| Formula | Symmetry | System | Functional | Result |
|---|---|---|---|---|
| Hg4SeS3 | Cmmm | on the lattice of Pb4SeS3 | PBEsol | mean density of states in a window of roughly ±0.2 eV centred on EF 0.646 states/eV per atom |
| tetragonal Fe6Ga2N | P4/mmm | - | PBEsol+SOC | mean density of states in a window of roughly ±0.2 eV centred on EF 0.777 states/eV per atom; maximum local spin moment 2.244 μ_B; largest absolute orbital contribution to an atom's magnetic moment 0.057 μ_B |
| Ca3MgZn2N2Bi2 | Pm | - | r2SCAN | mean density of states in a window of roughly ±0.2 eV centred on EF 0.059 states/eV per atom |
| TaMn2Ga | P4/mmm | - | vdW-DF-cx | mean density of states in a window of roughly ±0.2 eV centred on EF 0.669 states/eV per atom; average Fermi velocity 2.485 10⁵ m/s; electron spin polarization in an energy window around EF -63.55 %; maximum local spin moment 1.233 μ_B |